Simulation summary

RPBE//rev-vdW-DF2 run on reaction Ti(CH3CH(CH3)O)2(NH2)* → Ti(CH3CH(CH3)O)2* + NH2* on N/Ti-terminated TiN(100) finished: forward activation barrier from the adsorbed reactant = 1.28 eV
r²SCAN+rVV10 run on a free-standing (100) film of 8 cation layers cut from tetragonal (P42/nmc) HfO2, indexed on a 3.6 × 3.6 × 5.2 Å cell, with 3 × (O replaced by 2 F) on each face per 37 Å² cell (remark: not checked against measurements; it may have no barrier to the lower form; only metastable) finished: surface energy γ (mean of both faces, relative to the crystal and free HF and H2O at 0 K) = -0.77 J/m^2, ΔE vs. bulk m-phase (P21/c) and free HF and H2O at 0 K = -92.9 meV per cation, E − E_min (E_min: lowest energy found for this film) = 91 meV per cation, absolute vacuum-level difference between the two surfaces = 0.18 eV
rev-vdW-DF2 run on cyclo[CH2CH2CH2CH2CH2] adsorbate on Al-terminated CuAl2(001) in the θ phase (remark: this method missed its lab check on binding energies) finished: harmonic-oscillator adsorption free energy at 10 Pa, 200 °C = 0.71 eV, harmonic-oscillator adsorption free energy at 10 Pa, 300 °C = 0.94 eV, harmonic-oscillator adsorption free energy at 10 Pa, 400 °C = 1.16 eV
DD-PBE0 on HSE06 geometries run on diamond cubic silicon (space group Fd-3m, No. 227), substitutional Ni atom (Ni_Si), charge +1, spin 1/2, about C3v symmetry, nucleus: Si with 1 Ni at 2.28 Å and 3 Si at 2.36 Å, 2.28 Å from the atom with the most spin (remark: sensitive to the k-mesh) finished: net unpaired spin inside the atomic Voronoi polyhedron = 0.201 electrons
LAK on r²SCAN geometries run on amorphous Ga-Zn oxide (Ga:Zn = 1:2), Ga atom (neighbours O at 1.86, 1.89, 2.01 and 2.07 Å; nearest metal Zn at 2.84 Å; 1.97 Å from the defect) with the most spin in its sphere at an O vacancy (charge +1; the missing O was bonded to 1 Ga and 3 Zn; nearest metals Ga at 2.0 Å, Zn at 2.1 Å, Zn at 2.3 Å, Zn at 2.4 Å and Zn at 3.5 Å) (remark: not checked against measurements; a learned potential made the glass; the isotropic part lacks core polarization; this form is never the stable one in HSE06) finished: isotropic hyperfine coupling a_iso of gallium-69 = 1530 MHz, ⁶⁹Ga hyperfine tensor eigenvalue closest to zero = 1481 MHz, ⁶⁹Ga hyperfine coupling Ayy (intermediate-magnitude principal value) = 1485 MHz, principal ⁶⁹Ga hyperfine coupling constant of largest magnitude = 1623 MHz
r²SCAN+rVV10//rev-vdW-DF2 run on adlayer of CHC on the Al-terminated (110) surface of Al3Ti, 1.4 nm² cell (remark: not checked against measurements; the surface itself rearranges; lies above a mixture of thinner and denser layers in rev-vdW-DF2) finished: average formation energy per adsorbate at a coverage of 2.9 nm⁻², relative to gas-phase CH4 and H2 = 3.34 eV
r²SCAN run on a Si dangling bond (backed by one Ge, one O and one Si) near the interface of HfO2/SiO2 on Si0.75Ge0.25(001) strained to Si, 0.6 Å into the Si0.75Ge0.25 from interface 1, the upper (001) face of Si0.75Ge0.25 against SiO2, total charge -1, reaction: Si-H + H in a bond of the channel → bare Si + H2 (remark: one path at one site in one model; the bonds that change differ from those named; an end point may not be fully relaxed; the same calculation in HSE06 missed its lab check) finished: energy of the initial state relative to the neutral dangling bond alone, H2 in the gas and an electron at the conduction edge of Si0.75Ge0.25 = 1.01 eV
HSE06 on r²SCAN geometries run on InGaZnO4 in the amorphous phase, O atom (bonded to 1 In, 1 Ga and 1 Zn; 3.51 Å from the defect) at an O vacancy (charge +2; the missing O was bonded to 1 Ga and 2 Zn; nearest metals Zn at 2.3 Å, Zn at 3.0 Å, Ga at 3.4 Å, Zn at 3.5 Å and Ga at 3.6 Å) (remark: such values missed their lab check; a learned potential made the glass; includes a lasting rearrangement of the glass) finished: C_Q (e²qQ/h) of ¹⁷O = 5.11 MHz